| Crystal | Case | Method | Remark | Change in adsorption energy from the clean surface (positive if weaker) [eV] |
|---|---|---|---|---|
| MoOCl3 on Cl/Mo(110) at an Cl precoverage of 8.0 atoms/nm² | surface cell area 1.12 nm² | optB88-vdW//rev-vdW-DF2 | the same calculation in rev-vdW-DF2 missed its lab check on clean surfaces; the layer rearranges into a higher form than its reference, and a lower one may exist; an adsorbed state may be short-lived; it may split as it lands | 4.34 |
| CH3O* on Rh(111) at an EtCp precoverage of 1.9 nm⁻² | surface cell area 1.57 nm² | r2SCAN+rVV10//rev-vdW-DF2 | the same calculation in rev-vdW-DF2 missed its lab check on clean surfaces; the slab's lower magnetic state isn't used; the clean surface's cell may differ in width | 0.16 |